{"formula": "CaIn2", "sg": "P63/mmc", "case": "(11-20) surface, 9.7 Å film", "xc": "vdW-DF", "computed Eg [eV]": 0.00}
{"formula": "Mo2S2SeTe", "sg": "#156", "xc": "HSE06@PBE", "computed widest band gap in the vicinity of the Fermi level [eV]": 1.009, "computed HOMO-LUMO gap [eV]": 1.009}
{"formula": "Ti8Ge4AlSnPb2", "sg": "#12", "xc": "HSE06", "density of electronic states g(E) within roughly 0.4 eV on either side of the Fermi level [states/eV per atom]": 0.458}
{"formula": "InAlPAs", "sg": "Cm", "case": "neutral Al vacancy (next to 1 As and 3 P), 36-atom cell, from the pure elements", "xc": "r2SCAN", "E_f [eV]": 4.95}
{"formula": "ZrTiN2", "sg": "C2/m", "case": "(010) surface, 7.8 Å film", "xc": "PBEsol", "surface energy σ [J m⁻²]": 2.87}
{"formula": "bcc In", "xc": "rSCAN", "density of electronic states g(E) within roughly 0.4 eV on either side of the Fermi level [states/eV per atom]": 0.483}
{"formula": "In2Al3P2As3", "sg": "C2", "case": "(100) surface, 9.1 Å film", "xc": "r2SCAN", "computed Eg^dir [eV]": 1.384}
{"formula": "Nb3Mo5CN7", "sg": "#6", "case": "neutral carbon-on-nitrogen antisite (site 3 of 7), 32-atom supercell", "xc": "HSE06", "density of electronic states g(E) within roughly 0.4 eV on either side of the Fermi level [states/eV per atom]": 0.230}
{"formula": "Sn2PtSe6", "sg": "R-3", "case": "sheet, 1 layer", "xc": "GLLB-SC", "computed Eg^dir [eV]": 2.469}
{"formula": "LaPSe(010) surface", "sg": "#62", "case": "slab thickness = 11.6 Å", "xc": "HISS+SOC", "VBM depth below vacuum [eV]": 4.50}
{"formula": "indium copper hafnium selenide (InCuHfSe3)", "sg": "#63", "case": "substitutional zinc on the indium site, 1/6 substitution", "xc": "r2SCAN", "a-axis length [Å]": 3.818, "lattice parameter b [Å]": 14.37, "cell length c [Å]": 10.11, "mean dopant-site bond length (CN = 12) [Å]": 3.489, "volumetric strain based on volume per atom [%]": -0.858}
{"formula": "intermetallic TaNbWMo", "sg": "#99", "xc": "PBEsol", "heat of formation [eV per atom]": -0.12}